We ran r2SCAN meta-GGA on a (0001)-oriented Nb2AlB6 surface [P6/mmm] and found that its workfunction is 4.76 eV.
We ran r2SCAN meta-GGA on a (121)-oriented Zr4Ir surface [I4/m] and found that its workfunction is 4.01 eV.